1. Hf₃S₅Se, ultrathin sheet, in-plane εxx = εyy = -0.75%: PBEsol ionization energy 6.05 eV
2. ZrSnS₄, ultrathin sheet, uniaxial strain of +0.8% in the sheet plane, transverse to the shortest primitive vector: HSE06@PBE ionization energy 7.19 eV
3. LaYGeI₂, ultrathin sheet, in-plane εxx = εyy = +1.5%: PW91+SOC (remark: doubtful) ionization energy 4.85 eV
4. Bi₂Se₃, ultrathin sheet: HSE06 ionization energy 6.28 eV
5. GeTe, sheet: PBE+SOC ionization energy 3.94 eV
6. MnBr₂, ultrathin sheet, same cell size and shape as MnCl₂: PBEsol+U ionization energy 6.33 eV
7. ordered WSe₁.₅S₀.₅, ultrathin sheet, uniaxially strained by +2% along a shortest lattice vector: PBE ionization energy 5.24 eV
8. ordered InSe₀.₅S₀.₅, ultrathin sheet: PBEsol (remark: doubtful) ionization energy 6.10 eV